Simulation summary

## TaC/o-HfO₂/TaC stack in short circuit ((001)-oriented Pca2_1 film, Ta-terminated (111) electrodes), 8 cation planes thick, rock-salt TaC strained to fit the film, abrupt single-domain model, polarization counted from cubic fluorite, at the interface that the polarization points toward
r2SCAN+rVV10 results
remark: not checked against measurements
areal density of contacts from the film's O to the electrode's Ta: 10.2 per nm²
shortest length of contacts from the film's O to the electrode's Ta: 2.10 Å
mean length of contacts from the film's O to the electrode's Ta: 2.22 Å
areal density of contacts from the film's Hf to the electrode's Ta: 30.6 per nm²
shortest length of contacts from the film's Hf to the electrode's Ta: 2.92 Å
mean length of contacts from the film's Hf to the electrode's Ta: 3.39 Å